First-principles data

| Compound | Symmetry | System | Method | Remark | Result |
|---|---|---|---|---|---|
| β-Si₃N₄(101̄0) terminated by 4.5 NH₂ and 4.5 NH per nm², after substitution of 0.8 NH₂ per nm² by Br | - | reaction NH2(surface) + HBr(g) → Br(surface) + NH3(g), cell area 1.32 nm² | r2SCAN+rVV10 | not checked against measurements | average ΔE of reaction over the coverage range from zero to the present coverage -0.24 eV |
| galena (lead monosulfide) | - | Co_Pb center, using elemental reference phases for the atomic chemical potentials | rev-vdW-DF2 with HSE06 band edges | not checked against measurements | defect formation energy at mid-gap 1.99 eV; thermodynamically stable charge state at EF = E_VBM + Eg/2 0.00 e |
| O-transfer step from adsorbed PFO to the Rh(100) surface, PFO* → PF* + O* | - | - | harmonic transition-state theory on r2SCAN+rVV10//rev-vdW-DF2 | the same calculation in rev-vdW-DF2 missed its lab check on barriers | decadic logarithm of the forward rate coefficient in s⁻¹ at 200 °C 0.2; decadic logarithm of the forward rate coefficient in s⁻¹ at 300 °C 2.4; decadic logarithm of the forward rate coefficient in s⁻¹ at 400 °C 4.0; log10(k_rev/s⁻¹) at 300 °C, per site at unit coverages -1.8 |
| MFM capacitor at V = 0 (film: Pca21 Hf₀.₅Zr₀.₅O₂ (001), both electrodes: Rh (111)) | - | tFE = 8 cation layers, ordered alloy, Rh (FCC) strained to match the FE, single domain, abrupt metal/FE interfaces, P = 0 for cubic fluorite | RPBE on r2SCAN+rVV10 geometries | not checked against measurements; the electrode is strained by up to 5.4% | out-of-plane E-field in the film (negative if depolarizing) 3.1 MV/cm |
| intermediate in the oxidative addition reaction RhCl(PF₃) + SiHCl₃ → RhH(SiCl₃)Cl(PF₃) in the gas phase | - | total spin 1, having the pre-existing bonds as well as the new ones | PW6B95-D3(BJ)//ωB97X-D3(BJ) | not checked against measurements | enthalpy relative to the separated reactants at 298 K -48.8 kJ mol⁻¹ |
| vanadium(IV) carbide | Fm3̄m | B interstitial migration | PBEsol on rescaled r2SCAN geometries | not checked against measurements; run without spin, though r2SCAN would give the crystal moments | classical energy barrier to three-dimensional migration (no ZPE) 2.51 eV; migration energy Em for three-dimensional diffusion including r2SCAN ZPE 2.51 eV |
| hydroxylated (101) face of α-cristobalite SiO₂ with 4.9 OH nm⁻² present as single silanols | - | band of the symmetric Si-N stretch of N bonded to two C and Si (mixed with the symmetric N-C stretch of CH3 bonded to N; one mode per cell) at the reacting site after the step O-SiMe3* + SiH(NMe2)3 → O-SiH(NMe2)2* + SiMe3(NMe2) (earlier: SiMe3(NMe2) binds at O-H and loses NMe2 as HNMe2), simulation cell of 1.6 nm² | GGA-PBEsol | such values missed their lab check in r2SCAN+rVV10; the product may have lower forms | vibrational frequency in the harmonic approximation 597 cm^-1 |
| organosilicate glass (SiCOH) with CH2 as a quarter of its bridges (modelled as Si32C16O48H32) | - | reaction Si-C + HBr → Si-Br + H-C of one molecule with one Si-C bond, at the bond with the lowest transition state found | rev-vdW-DF2 on r2SCAN+rVV10 geometries | barely checked against measurements; the glass is a bond-switching model; probably about 0.2 eV too low, to judge by coupled cluster on molecules | activation energy relative to the molecule's lowest-energy state next to the bond 1.39 eV |